First-principles data

a-InGaZnO4 at a low density of 5.24 g/cm³, O atom (neighbours Zn at 1.95 Å (which has 4 O), Zn at 2.06 Å (4 O), In at 2.13 Å (5 O), In at 2.26 Å (4 O); 3.2 Å from the defect) at an O vacancy holding one H (charge 0; as H on metal; the missing O was bonded to 2 In and 1 Ga; nearest metals Ga at 2.0 Å, In at 2.3 Å, In at 2.9 Å, Ga at 3.0 Å and In at 3.5 Å) by r2SCAN (remark: a learned potential made the glass; it may ionize in a larger cell; this form is never the stable one in HSE06) → net s spin on the atom (in its PAW sphere) 0.011 electrons, net p spin on the atom (in its PAW sphere) 0.045 electrons